Calculated properties

HSE06-D3(BJ)//r²SCAN+rVV10 predicts that the reaction O-Zr(MeCp)2(OMe)* + H2O → O-Zr(MeCp)2(OH)* + MeOH (co-reactant's ligand exchange; following O-H* + Zr(MeCp)2Me(OMe) → O-Zr(MeCp)2(OMe)* + CH4; the grafted Zr is bonded to one O of the surface) on hydroxylated α-cristobalite SiO2(101) (single silanols, 4.9 OH/nm²) (1.63 nm² supercell) (remark: not checked against measurements) has a ΔE_ads of the pre-reaction complex (negative when bound) of -0.49 eV, an E_rxn (non-interacting reactants to non-interacting products) of -0.04 eV, a ΔE_rxn (separated reactants → separated products, best site found) of -0.08 eV, an E(adsorbed products before desorption) − E(separated reactants) of -0.47 eV and a volatile by-product desorption energy of 0.43 eV.
ωB97M-V//r²SCAN+rVV10 with a CCSD(T) cluster correction gives the etch step (*Si)2(*SiF)SiF + HF(g) → (*Si)2SiF2 + *SiHF (HF breaking the Si-Si dimer bond) on Si(100)-(2×1):F with one F on each dimer atom (1.18 nm² surface cell) (remark: not checked against measurements) a ΔE_ads before reaction (negative if bound) of -0.38 eV.
r²SCAN+rVV10 gives the etch step *NH + HF(g) → F (on 1 Ga) + *NH-H (HF splitting its H-F bond) on GaN(10-10) with each topmost Ga capped by one OH and each topmost N by one H (0.99 nm² surface cell) (remark: not checked against measurements) a ΔE_ads prior to reaction (< 0 when bound) of -0.87 eV and an E_rxn (product minus isolated reactants) of 0.64 eV.
RPBE//r²SCAN+rVV10 predicts that the etch step (*Ge)SiF3 + H2O(g) → *GeH + SiF3(OH)(g) (H2O breaking the last Si-Ge back bond) on H-terminated Ge(111) (one H per surface Ge atom) (1.25 nm² surface cell) (remark: not checked against measurements) has a ΔE_ads prior to reaction (< 0 when bound) of 0.15 eV, an E_rxn (non-interacting products minus non-interacting reactants) of -0.78 eV, a ΔE_rxn from isolated reactants to adsorbed products (before desorption) of -0.69 eV and a desorption energy E_des of the volatile product of -0.09 eV.
HSE06-D3(BJ)//r²SCAN+rVV10 with a ωB97M-V cluster correction gives the reaction N-Ta(NH2)2(NMe2)2* + NH3 → N-Ta(NH2)3(NMe2)* + HNMe2 (co-reactant's ligand exchange; following N-H* + Ta(NMe2)5 → N-Ta(NMe2)4* + HNMe2 and then N-Ta(NMe2)4* + NH3 → N-Ta(NH2)(NMe2)3* + HNMe2 and then N-Ta(NH2)(NMe2)3* + NH3 → N-Ta(NH2)2(NMe2)2* + HNMe2; the grafted Ta is bonded to one NH of the surface) on β-Si3N4(0001) with 6.0 NH2 and 6.0 NH per nm² (1.50 nm² cell) (remark: not checked against measurements) a ΔE_ads of the pre-reaction complex (negative when bound) of -0.42 eV, an E_rxn (non-interacting reactants to non-interacting products) of 0.01 eV and an E(adsorbed products before desorption) − E(separated reactants) of 0.11 eV.